First-principles data

## gas-phase dissociation Si(OMe)3(acac) → Si(OMe)2(acac) + OCH3, acac: acetylacetonato
ωB97M-V//ωB97X-D3(BJ) results
remark: not checked against measurements
bond dissociation energy at 0 K: 3.02 eV

## gas-phase dissociation SbH(iPr)2 → Sb(iPr)2 + H
ωB97M-V//ωB97X-D3(BJ) results
remark: not checked against measurements
bond dissociation energy at 0 K: 2.82 eV

## the gas-phase dissociation Mg(OH)(acac) → Mg(acac) + OH, acac: acetylacetonato
B2GP-PLYP-D3(BJ)//ωB97X-D3(BJ) results
remark: not checked against measurements
bond dissociation energy at 0 K: 4.88 eV

## gas-phase dissociation PMe2(NHtBu) → PMe2 + NHtBu
CCSD(T)//ωB97X-D3(BJ) results
remark: not checked against measurements
bond dissociation energy at 0 K: 3.26 eV

## gas-phase dissociation LaH(tBu)2 → LaH(tBu) + tBu
r2SCAN-D4//ωB97X-D3(BJ) results
remark: not checked against measurements
bond dissociation energy at 0 K: 2.19 eV

## gas-phase dissociation ZrF4(NCMe) → ZrF4 + MeCN, NCMe: acetonitrile
CCSD(T)//ωB97X-D3(BJ) results
remark: not checked against measurements
bond dissociation energy at 0 K: 0.77 eV

## dissociation of OsOF4 into OsF4 and O in the gas phase
CCSD(T)//ωB97X-D3(BJ) results
remark: not checked against measurements; some of this molecule's thresholds have a large triples correction; a ground state's spin is unsure
bond dissociation energy at 0 K: 4.74 eV

## gas-phase dissociation MnCp(CO)2(PF3) → Mn(CO)2(PF3) + Cp
PBE0-D3(BJ)//ωB97X-D3(BJ) results
remark: not checked against measurements; the double hybrid and the other functionals disagree
bond dissociation energy at 0 K: 4.50 eV